Task: estimate the r²SCAN+D3(BJ) result for monoclinic HgMg2SeSTe (Cm, No. 8) (remark: doubtful: it includes the strain energy of another functional's geometry).
Answer: mixing enthalpy with respect to P3m1 HgMg2Se2Te and P3m1 HgMg2S2Te -1.595 meV per atom